r2SCAN run on LaMoO4F (space group C2/m), N substituting for O (site 1 of 3), 1 in 16 finished: total spin moment per cell = 1 μ_B, largest atomic spin magnetic moment = 0.563 μ_B